Simulation summary

[LDA on r2SCAN+rVV10 geometries] freestanding Hf₀.₅Zr₀.₅O₂ membrane with (1̄11) faces and 6 cation layers, derived from the monoclinic P21/c polymorph, Hf and Zr in alternate planes, with 2 H2O taken up on each face, doped with 2 Gd for Hf and 1 O vacancy per 44 Å² cell, dopants in the middle layers (remark: not checked against measurements): E_sol vs. Gd₂O₃ (bixbyite, consumed) and HfO₂ (monoclinic, released) = 0.600 eV per Gd
[PBEsol on r2SCAN+rVV10 geometries] a free-standing (010) film of 6 cation layers cut from polar orthorhombic (Pca21) HfO2, polar axis c, 2×1 cell, bare, doped with 2 Gd for Hf and 1 O vacancy per 53 Å² cell, dopants in the second cation layer at the face with the higher vacuum level before doping (remark: not checked against measurements): E_sol vs. Gd₂O₃ (bixbyite, consumed) and HfO₂ (monoclinic, released) = -0.348 eV per Gd, ΔE_vac(doped) − ΔE_vac(undoped), both taken as the originally higher-E_vac face minus the originally lower one = -0.41 eV